DFT results

We ran r²SCAN on CaCd2AsSb (P3m1) and found that its formation energy is -0.65 eV per atom.
We ran r²SCAN on cesium manganese tribromide (CsMnBr₃) (P6₃/mmc, #194) (biaxially strained by +2% in the (0001) plane, cell otherwise fixed) (remark: not the ground state) and found that its calculated E_gap is 2.34 eV.
When Ag₄Ni₂PtCo (I4mm, #107) is calculated with PET-OMat-S (machine-learned potential), the wavenumber of the lowest-lying optical phonon at the Brillouin zone centre (negative if imaginary) is 84.61 cm^-1.
We ran r²SCAN on Rh₂FeS₄ (P1̄, #2) and found that its total magnetic moment per atom is 0.00 μ_B/atom.